Simulation summary

Y6Te5Se (space group C2/m) / r2SCAN+rVV10 / unscreened plasma energy of the conduction electrons 1.81 eV / minimum principal-axis bare plasma energy ħω_p,min 1.63 eV / lowest bulk plasmon energy 15.85 eV / plasmonic figure of merit −ε′/ε″ at 633 nm 0.49 / solar absorptance of an opaque sample 50 % / visible light transmittance of a 10 nm film 65 %
Sc2TiAl (space group P4/mmm) / r²SCAN / unscreened plasma energy of the conduction electrons 3.08 eV / minimum principal-axis bare plasma energy ħω_p,min 2.85 eV / lowest bulk plasmon energy 14.35 eV / plasmonic figure of merit −ε′/ε″ at 633 nm 0.30 / solar absorptance of an opaque sample 43 % / visible light transmittance of a 10 nm film 30 %
Au4Zn3 (space group R-3) / r²SCAN / unscreened plasma energy of the conduction electrons 7.64 eV / minimum principal-axis bare plasma energy ħω_p,min 7.35 eV / plasmonic figure of merit −ε′/ε″ at 633 nm 1.9 / solar absorptance of an opaque sample 18 % / visible light transmittance of a 10 nm film 36 % / width of the photon-energy range with hyperbolic dispersion 0.00 eV
monoclinic SnNiHf2 (space group P21/m) / r²SCAN / unscreened plasma energy of the conduction electrons 3.69 eV / minimum principal-axis bare plasma energy ħω_p,min 2.68 eV / lowest bulk plasmon energy 16.36 eV / plasmonic figure of merit −ε′/ε″ at 633 nm 0.01 / solar absorptance of an opaque sample 47 % / visible light transmittance of a 10 nm film 37 %
Zr2PdZn (space group I4/mmm) / r²SCAN / unscreened plasma energy of the conduction electrons 5.99 eV / minimum principal-axis bare plasma energy ħω_p,min 5.54 eV / lowest bulk plasmon energy 13.96 eV / plasmonic figure of merit −ε′/ε″ at 633 nm 0.90 / solar absorptance of an opaque sample 32 % / visible light transmittance of a 10 nm film 42 %
orthorhombic BiPd5Sc6 (space group Immm) / r²SCAN / unscreened plasma energy of the conduction electrons 3.93 eV / minimum principal-axis bare plasma energy ħω_p,min 3.62 eV / lowest bulk plasmon energy 12.35 eV / plasmonic figure of merit −ε′/ε″ at 633 nm 0.24 / solar absorptance of an opaque sample 45 % / visible light transmittance of a 10 nm film 51 %
tetragonal Ag2GeTe4 (space group I-42m) / r2SCAN+rVV10 / unscreened plasma energy of the conduction electrons 2.76 eV / minimum principal-axis bare plasma energy ħω_p,min 2.67 eV / lowest bulk plasmon energy 14.73 eV / solar absorptance of an opaque sample 58 % / visible light transmittance of a 10 nm film 64 % / width of the photon-energy range with hyperbolic dispersion 0.00 eV
monoclinic BiPd4As (space group P21/m) / r²SCAN / unscreened plasma energy of the conduction electrons 3.73 eV / minimum principal-axis bare plasma energy ħω_p,min 3.51 eV / lowest bulk plasmon energy 13.58 eV / plasmonic figure of merit −ε′/ε″ at 633 nm 0.22 / solar absorptance of an opaque sample 39 % / visible light transmittance of a 10 nm film 25 %
orthorhombic MoWNb14 (space group Cmmm) / r²SCAN / unscreened plasma energy of the conduction electrons 6.87 eV / minimum principal-axis bare plasma energy ħω_p,min 5.97 eV / lowest bulk plasmon energy 10.64 eV / plasmonic figure of merit −ε′/ε″ at 633 nm 0.13 / solar absorptance of an opaque sample 31 % / visible light transmittance of a 10 nm film 19 %
rhombohedral Al2ZnAg4La (space group R-3m) / r²SCAN / unscreened plasma energy of the conduction electrons 5.12 eV / minimum principal-axis bare plasma energy ħω_p,min 3.55 eV / lowest bulk plasmon energy 11.54 eV / plasmonic figure of merit −ε′/ε″ at 633 nm 0.50 / solar absorptance of an opaque sample 32 % / visible light transmittance of a 10 nm film 30 %
tetragonal Al2Ta2Hf (space group P4/mbm) / r²SCAN / unscreened plasma energy of the conduction electrons 4.25 eV / minimum principal-axis bare plasma energy ħω_p,min 2.56 eV / lowest bulk plasmon energy 18.64 eV / solar absorptance of an opaque sample 48 % / visible light transmittance of a 10 nm film 29 % / width of the photon-energy range with hyperbolic dispersion 0.00 eV
rhombohedral Ag2Pd6BP (space group R-3) / r²SCAN / unscreened plasma energy of the conduction electrons 3.23 eV / minimum principal-axis bare plasma energy ħω_p,min 3.17 eV / solar absorptance of an opaque sample 45 % / visible light transmittance of a 10 nm film 23 % / width of the photon-energy range with hyperbolic dispersion 0.00 eV / interband ε_2 averaged over 800–2500 nm 31
tetragonal NiCoZr6 (space group I4/mmm) / r²SCAN / unscreened plasma energy of the conduction electrons 3.56 eV / minimum principal-axis bare plasma energy ħω_p,min 2.95 eV / lowest bulk plasmon energy 16.82 eV / plasmonic figure of merit −ε′/ε″ at 633 nm 0.34 / solar absorptance of an opaque sample 36 % / visible light transmittance of a 10 nm film 22 %
tetragonal Rh2ZrY (space group P4/mmm) / r²SCAN / unscreened plasma energy of the conduction electrons 5.10 eV / minimum principal-axis bare plasma energy ħω_p,min 4.88 eV / lowest bulk plasmon energy 11.29 eV / plasmonic figure of merit −ε′/ε″ at 633 nm 0.12 / solar absorptance of an opaque sample 44 % / visible light transmittance of a 10 nm film 38 %
monoclinic Rh4SbAs3 (space group Pm) / r²SCAN / unscreened plasma energy of the conduction electrons 2.90 eV / minimum principal-axis bare plasma energy ħω_p,min 2.45 eV / lowest bulk plasmon energy 20.28 eV / solar absorptance of an opaque sample 48 % / visible light transmittance of a 10 nm film 22 % / width of the photon-energy range with hyperbolic dispersion 0.00 eV
orthorhombic Ir2Y7Te2 (space group Imm2) / r²SCAN / unscreened plasma energy of the conduction electrons 1.37 eV / minimum principal-axis bare plasma energy ħω_p,min 0.79 eV / lowest bulk plasmon energy 14.36 eV / solar absorptance of an opaque sample 52 % / visible light transmittance of a 10 nm film 42 % / width of the photon-energy range with hyperbolic dispersion 0.00 eV